DFT results

formula & space group & system & method & remark & result & expt. \\
\hline
cubic AlP & - & -1.5% equibiaxial strain in (111) & GGA-PBEsol & - & zero-frequency electronic refractive index (directional average) 2.880; optical birefringence (extraordinary minus ordinary) 0.024 & unstrained AlP (zincblende, F-43m): refractive index = 3 (298 K) \\
tetragonal In3AuSb4 & I-42m, tetragonal & - & GGA-PBEsol & - & mean atomic volume 33.1 Å³/atom & - \\
tetragonal CaTiPt2Sn & I-4m2, tetragonal & - & DFT-LDA & - & density of electronic states g(E) within roughly 0.2 eV on either side of the Fermi level 0.722 states/eV per atom & - \\
rhombohedral Si2Cl & R-3m, rhombohedral & - & HSE & - & computed Eg (direct) 2.478 eV & - \\
tetragonal TiAl2Si & I4/mmm, tetragonal & - & GGA-PBEsol & - & directionally averaged resistivity–mean free path product 15.12 10⁻¹⁶ Ω m²; ρλ figure of merit for basal-plane transport 15.52 10⁻¹⁶ Ω m²; product of resistivity and electron mean free path along the c direction 14.38 10⁻¹⁶ Ω m²; Poisson's ratio (Voigt–Reuss–Hill average) 0.206; longitudinal sound velocity vl (polycrystalline) 8.155 km s⁻¹; polycrystalline transverse sound velocity 4.964 km s⁻¹ & - \\
orthorhombic SiH3Br & Cmc2_1, orthorhombic & under 4 GPa & r2SCAN+D3(BJ) & without LO-TO splitting & ω_max(Γ) 2371 cm-1 & - \\
ScLuO3 & P-6m2 & - & r2SCAN+D3(BJ) & - & mh* (harmonic average over directions) 2.004 m_e & - \\
monoclinic Cu2ZnSnSeTe3 & Cm, monoclinic & - & r²SCAN & - & density ρ 5.896 g cm⁻³; mean nearest-neighbor separation 2.513 Å; length of lattice vector a 8.489 Å; lattice parameter b 8.530 Å; cell length c 7.353 Å; β (conventional cell) 125.1 ° & - \\
cubic AuZnGe & F-43m, cubic & - & rev-vdW-DF2 & - & mean atomic volume 19.4 Å³/atom & - \\
tetragonal MgGa2Se4 & P-42m, tetragonal & - & PET-OMat-S (machine-learned potential) & - & elastic constant C44 22.52 GPa; Poisson's ratio (Voigt–Reuss–Hill average) 0.272; longitudinal sound velocity vl (polycrystalline) 3.866 km s⁻¹; polycrystalline transverse sound velocity 2.163 km s⁻¹; Debye temperature from elastic wave velocities 241.4 K & - \\
Rb4Pd2Se3S & Cm & - & MACE-MPA-0 (machine-learned potential) & - & heat of formation -0.89 eV/atom & - \\
CsOsF6 & R-3 & -1.5% uniaxial strain along [1-100] & PET-OMat-S (machine-learned potential) & - & mean atomic volume 19.5 Å³/atom & - \\
orthorhombic LaTaN2O & Ima2, orthorhombic & - & MACE-MPA-0 (machine-learned potential) & - & mean atomic volume 13.4 Å³/atom & - \\
monoclinic ZrTe2S6 & C2/m, monoclinic & -3% equibiaxial strain in (001) & rVV10 & - & min. optical phonon freq. at Γ (imag. as negative) 36.93 cm-1 & - \\
TaW3 & P4/mmm & - & GGA-PBEsol & - & mean atomic volume 16.1 Å³/atom & - \\
tetragonal Hf3NbC2N2 & P4/mmm, tetragonal & - & r²SCAN & - & mean atomic volume 11.8 Å³/atom & - \\